Computed values

Task: estimate the DFT-r2SCAN result for a neutral Al vacancy (14-fold site) in YAg4Al8 [C2/m] (26-atom cell).
Answer: average outward displacement of the defect's nearest neighbors -0.039 angstrom and largest displacement of a host atom 0.107 angstrom

Task: estimate the DFT-r2SCAN result for a neutral Oᵢ center in MnTi₂Ba₃O₉ [P3̄m1] (45 atoms per supercell, pure elements as reference).
Answer: defect formation energy 2.17 eV

Task: estimate the DFT-PBEsol result for a neutral V_Cd center in CdYb₂S₄ [I4₁/amd] (28-atom supercell) (remark: doubtful: the average over energy may be far from the value at the Fermi level itself, and can even change the other way).
Answer: electronic density of states near the Fermi level (within about 0.4 eV) 3.071 states/eV per atom

Task: estimate the HISS result for a (110) film of MgCaSrP₂ (slab thickness of about 8 Å, indexed in the ordered cell, Ca atoms nearest the surface replaced with Hg).
Answer: theoretical bandgap 1.73 eV

Q: What does HSE12 give for AuNiV₂ [P4/mmm]?
A: The electronic density of states near the Fermi level (within about 0.4 eV) is 0.518 states/eV per atom.

Task: estimate the DFT-HSE06 result for the (101̄1) facet of Sn₈AgAu₆ [R3̄] (13.1 Å thick) (remark: doubtful).
Answer: electronic density of states near the Fermi level (within about 0.2 eV) 0.314 states/eV per atom

Task: estimate the DD-RSH-CAM result for a neutral V_Ge center (site 1 of 2) in Ge₄HfSnO₈ [P2/m] (42-atom supercell).
Answer: theoretical maximum gap around the Fermi energy 2.071 eV and theoretical electronic gap between occupied and empty levels 2.071 eV

Q: What does r2SCAN+D3(BJ) give for a neutral Ti vacancy (site 2 of 2) in ZrTi4Se10 [P-3m1] (45-atom cell)?
A: The electronic density of states near the Fermi level (within about 0.4 eV) is 0.360 states/eV per atom.